Computed values

ordered Nb0.25Ta0.75O2 (#10) / PBEsol (remark: doubtful: it includes the strain energy of another functional's geometry) / heat of formation: -2.7 eV atom⁻¹
Ag3Pd (#221) / PET-OMat-S (machine-learned potential) / heat of formation: -0.1 eV atom⁻¹
Ta2SnSe6 (#12), freestanding sheet, 1-layer-thick film / LDA (remark: doubtful: it includes the strain energy of another functional's geometry) / heat of formation: -0.5 eV atom⁻¹
PbCdI4 (P2/m), sheet, 1 layer / PBE+D3(BJ) / heat of formation: -0.8 eV atom⁻¹